Simulation summary

compound & case & functional & remark & gain of s electrons in the atom's sphere (relative to the same atom without the defect) \\
\hline
amorphous In-Ga-O with In:Ga = 1:2 & Ga atom (with a share of the trapped electrons; neighbours O at 1.85, 1.92 and 2.00 Å; nearest metal Ga at 2.46 Å; 3.93 Å from the defect) at interstitial H (charge -1; as a hydroxyl; nearest metals In at 2.5 Å, In at 2.5 Å, Ga at 2.5 Å, Ga at 2.6 Å and In at 2.6 Å) & DFT (r2SCAN) & a learned potential made the glass; metals trap two of the electrons, and in HSE06 such forms are almost never as stable as charge +1 & 0.14 \\
amorphous Ga-Zn-O with Ga:Zn = 5:1 & Ga atom (with a share of the trapped electrons; neighbours O at 1.92, 1.98 and 2.09 Å; nearest metal Zn at 2.47 Å; 3.84 Å from the defect) at interstitial H (charge -1; as a hydroxyl; nearest metals Ga at 2.5 Å, Zn at 2.6 Å, Ga at 2.7 Å, Zn at 2.8 Å and Ga at 3.0 Å) & DFT (r2SCAN) & a learned potential made the glass; metals trap two of the electrons & 0.23 \\
amorphous Ga-Zn oxide (Ga:Zn = 1:1) & Ga atom (with a share of the trapped electrons; neighbours O at 1.96, 1.97 and 1.97 Å; nearest metal Zn at 2.41 Å; 2.56 Å from the defect) at interstitial H (charge -1; as a hydroxyl; nearest metals Zn at 2.4 Å, Ga at 2.5 Å, Ga at 2.6 Å, Zn at 2.7 Å and Ga at 3.0 Å) & DFT (r2SCAN) & a learned potential made the glass; metals trap two of the electrons; includes a lasting rearrangement of the glass & 0.14 \\
amorphous In-Ga-O with In:Ga = 1:5 & Ga atom (with a share of the trapped electrons; neighbours O at 1.84, 1.90 and 1.94 Å; nearest metal Ga at 2.42 Å; 1.64 Å from the defect) at an O vacancy (charge 0; the missing O was bonded to 3 Ga; nearest metals Ga at 1.5 Å, Ga at 1.6 Å, Ga at 2.3 Å, In at 3.5 Å and Ga at 3.7 Å) & DFT (r2SCAN) & a learned potential made the glass & 0.09 \\
a-In$_{2}$O$_{3}$ & In atom (with a share of the trapped electrons; neighbours O at 2.03, 2.18 and 2.26 Å; nearest metal In at 2.77 Å; 2.91 Å from the defect) at interstitial H (charge -1; as a hydroxyl; nearest metals In at 2.7 Å, In at 2.8 Å, In at 2.9 Å, In at 3.2 Å and In at 3.7 Å) & DFT (r2SCAN) & a learned potential made the glass; metals trap two of the electrons, and in HSE06 such forms are almost never as stable as charge +1 & 0.17 \\
amorphous Ga-Zn-O with Ga:Zn = 1:5 & Zn atom (with a share of the trapped electrons; neighbours O at 1.94, 2.10 and 2.13 Å; nearest metal Zn at 2.38 Å; 1.65 Å from the defect) at an O vacancy (charge 0; the missing O was bonded to 4 Zn; nearest metals Zn at 1.6 Å, Zn at 1.7 Å, Zn at 1.9 Å, Zn at 2.4 Å and Zn at 3.1 Å) & DFT (r2SCAN) & a learned potential made the glass & 0.10 \\